DFT (r2SCAN) gives a Bi dopant on a B site (BiB) in Al7BN8 [#8] (alloy with ordered site occupancies) (remark: this charge state isn't settled) a distance from the Bi atom to its nearest neighbour, N (charge -4) of 2.28 Å and a displacement of the Bi atom from the lattice site (charge -4) of 0.04 Å.